At the transition-state theory on r2SCAN+rVV10 level, the etch step (*Si)SiCl3 + Cl(g) → *Si• + SiCl4(g) (Cl• breaking the last Si-Si back bond; once the site has reacted with 2 Cl2; Ge in place of one of the site's Si neighbours) on Si(100)-(2×1) slab fully Cl-capped at the dimers, one Cl per dimer atom (1.18 nm² cell) (remark: this method missed its lab check on barriers; a lower path may exist; includes the strain of a crowded layer; semilocal DFT tends to lower or remove radicals' barriers) shows a log10 of the rate constant (s⁻¹) from the adsorbed state at 25 °C of 5.2, a log10 of the rate constant (s⁻¹) from the adsorbed state at 250 °C of 8.3 and a log10 of the rate constant (s⁻¹) from the adsorbed state at 600 °C of 10.0.
According to transition-state theory on r2SCAN+rVV10, the reaction Al-O-H* + HfCl4 → Al-O-HfCl3* + HCl (next cycle's ligand exchange; following O-H* + AlMe3 → O-AlMe2* + CH4 and then O-AlMe2* + H2O → O-AlMe(OH)* + CH4 and then O-AlMe(OH)* + H2O → O-Al(OH)2* + CH4; the grafted Al is bonded to one O and one OH of the surface) on α-cristobalite SiO2(101) terminated by 4.9 non-geminal single silanol groups per nm² (1.63 nm² cell) (remark: this method missed its lab check on barriers; the products lie above the transition state) has a log10 of the rate constant in s⁻¹ from the adsorbed state at 100 °C of -0.2, a log10 of the rate constant in s⁻¹ from the adsorbed state at 200 °C of 2.7, a log10 of the rate constant in s⁻¹ from the adsorbed state at 300 °C of 4.6 and a log10 of the rate constant in s⁻¹ from the adsorbed state at 400 °C of 5.9.
At the transition-state theory on HSE06-D3(BJ)//r2SCAN+rVV10 level, the reaction Br* + H* → HBr(g) (recombinative desorption) at two bonded surface atoms (Si-Br and Ge-H) on H/Si(110) surface, H-covered everywhere but the reaction site (1.25 nm² cell) (remark: r2SCAN+rVV10 missed its lab check on barriers; the products lie above the transition state) shows a lg(k/s⁻¹) at 400 °C of -4.0, a lg(k/s⁻¹) at 600 °C of 0.1, a lg(k/s⁻¹) at 800 °C of 2.6 and a lg(k/s⁻¹) at 1000 °C of 4.3.